DFT results

PaRuPH (space group P4/nmm)
functional: r²SCAN
main component V$_{zz}$ of the EFG tensor at H: -0.11 ×10²¹ V/m²
asymmetry parameter η of the H EFG tensor: 0.00
abs(C$_Q$) for H: 0.0075 MHz
highest ν$_{NQR}$(H): 0.0056 MHz

monoclinic Sn$_2$P$_2$Se$_6$ (space group P2$_1$/c, monoclinic), 119Sn Mössbauer spectrum
functional: r²SCAN+rVV10
δ(Sn) relative to CaSnO$_3$ or SnO$_2$: 3.80 mm/s
QS(Sn): 0.60 mm/s
main component V$_{zz}$ of the EFG tensor at Sn: -6.99 ×10²¹ V/m²
asymmetry parameter η of the Sn EFG tensor: 0.52

hexagonal Ba$_2$Pt$_7$Al$_{12}$ (space group P$\bar{6}$, hexagonal)
functional: r²SCAN
density of states at the Fermi level with spin-orbit coupling: 0.35 per eV per atom

monoclinic WMo$_2$Al$_8$ (space group C2/m, monoclinic)
functional: r²SCAN
avg. Bader charge (W): -3.52 e
avg. Bader charge (Mo): -2.63 e
avg. Bader charge (Al): 1.10 e

YRhGa (space group Pnma)
functional: r²SCAN
number of electrons in occupied 4p states per Ga atom: 2.2
normalized first moment of the occupied Ga 4p projected density of states about E$_F$: -2.60 eV

trigonal NiPt$_2$O$_6$ (space group P$\bar{3}$1m, trigonal)
functional: r²SCAN+U
spectral width of the indefinite-permittivity range: 0.09 eV
mean ε2 over 800–2500 nm (interband only, no Drude term): 9.0

monoclinic MnSc$_2$TiO$_6$ (space group P2$_1$/c, monoclinic)
functional: r²SCAN+U
elastic constant C$_{46}$: 10.4 GPa

Hf5NbC5 (space group C2/m)
functional: r²SCAN
worst-axis ρ$_{0λ}$: 22.1 ×10⁻¹⁶ Ω m²

Mg5MnO6 (space group C2/m)
functional: r²SCAN+U
avg. Bader charge (Mg): 1.75 e
avg. Bader charge (Mn): 1.46 e
avg. Bader charge (O): -1.70 e

orthorhombic BaNdGaO$_4$ (space group P2$_1$2$_1$2$_1$, orthorhombic)
functional: r²SCAN
bulk modulus of elasticity: 108 GPa

Cs3Tm3PaS8 (space group R-3m)
functional: r²SCAN+rVV10
remark: 4f levels left out
E_above_hull: 2 meV/atom
density: 5.18 g/cm3
net moment of the non-4f electrons: 0.00 μB per formula unit
energy of formation including the spin-orbit interaction: -2.117 eV per atom

orthorhombic La$_3$CoSn$_7$ (space group Amm2, orthorhombic)
functional: r²SCAN
theoretical E$_g$^SOC: 0.00 eV